First-principles data

| Compound | Space group | Method | ΔEf [eV atom⁻¹] |
|---|---|---|---|
| Mg2ZnAs2 | P21/m | r2SCAN | -0.60 |
| Mn5FeIr6 | Cmmm | r2SCAN | -0.41 |
| ordered Hf0.25Ti0.75 | #191 | r2SCAN | -0.01 |
| Th2Al2C3 | #58 | r2SCAN | -0.46 |
| Li2Pt2H5 | Imma | r²SCANh | -0.38 |
| TiPdGe | #189 | r2SCAN | -0.70 |
| Ni2PbSi | #57 | r2SCAN | -0.15 |
| beta1-V2H | - | r2SCAN | -0.18 |
| Ca2Au2Al | C2/c | r2SCAN | -0.74 |
| BaFeF4 | #36 | r²SCAN+U | -3.38 |
| Ba2TeCl2 | Pnma | r2SCAN | -2.49 |
| Ca5Sb3 | #193 | PBEsol | -1.03 |
| VCoB3 | Cmcm | r2SCAN | -0.60 |
| La3Mg3Ni2 | #12 | r2SCAN | -0.19 |
| wolframite InNbO4 | - | r2SCAN | -2.52 |
| BaLa2Y2O7 | P42/mnm | HSE06 | -3.43 |